Computed values

ordered Si0.5Ge0.5 (P6_3/mmc); optB88-vdW; heat of formation 0.43 eV/atom
PdSe (F-43m); DFT (r2SCAN); heat of formation -0.12 eV/atom
ordered In0.5Al0.5P (P-4m2); DFT (LDA); heat of formation -0.41 eV/atom
Tl2Te5 (I4/m); DFT (PBEsol); heat of formation -0.01 eV/atom
ZrSn3Se8 (R-3m); DFT (r2SCAN); heat of formation -0.66 eV/atom
Ta5Cr5N12 (P321); DFT (PBEsol); heat of formation -0.87 eV/atom
Na2NCl (P-6m2); DFT (PBEsol); heat of formation -0.87 eV/atom
antifluorite Mg2Sn; MACE-MPA-0 (machine-learned potential); heat of formation -0.19 eV/atom [experiment: formation enthalpy = -76.57 kJ/mol]
W2MoReSe8 (Pm); PBE+D3(BJ); heat of formation -0.44 eV/atom
NaBaFeF6 (P-31c); PBE+U; heat of formation -3.31 eV/atom
ordered Cs0.5Li1.5S (P-3m1); DFT (r2SCAN); heat of formation -1.18 eV/atom
SrFe2TiO6 (P4/mmm); DFT (LDA) (remark: doubtful: it includes the strain energy of another functional's geometry); heat of formation -2.07 eV/atom
RbAu3BrICl2 (P4/mmm); DFT (r2SCAN) (remark: doubtful: it includes the strain energy of another functional's geometry); heat of formation -0.34 eV/atom
stishovite (SiO2) (P4_2/mnm); revPBE+D3(BJ) (remark: doubtful: it includes the strain energy of another functional's geometry); heat of formation -2.67 eV/atom [experiment: formation enthalpy = -874.4 kJ/mol (stishovite, 298 K)]
Ce2Co2AlAs (P4mm); DFT (PBE); heat of formation -0.56 eV/atom
ordered PbSnS1.5Se0.5 (Pm); DFT (PBEsol); heat of formation -0.50 eV/atom
ordered CdGe0.5Si0.5O3 (R3); DFT (PBE) (remark: doubtful: it includes the strain energy of another functional's geometry); heat of formation -1.63 eV/atom
ThRu2Ge2 (I4/mmm); PET-OMat-S (machine-learned potential); heat of formation -0.67 eV/atom
CrTaNb2N4 (R-3m); DFT (PBEsol); heat of formation -1.01 eV/atom
ordered W0.5Mo0.5Si2 (P2); DFT (LDA) (remark: doubtful: it includes the strain energy of another functional's geometry); heat of formation -0.46 eV/atom
anti-NiAs-type NbN; DFT (PBEsol) (remark: doubtful: it includes the strain energy of another functional's geometry); heat of formation -1.35 eV/atom [experiment: NbN (hexagonal): formation enthalpy = -55.9 kcal/mol (298 K)]
ZrPtSi (F-43m); PET-MAD-S 1.6 (machine-learned potential); heat of formation -1.12 eV/atom
Li4CoTeO6 (C2); PBE+U; heat of formation -2.00 eV/atom
Zr3Zn (Pmm2); DFT (PBEsol); heat of formation -0.03 eV/atom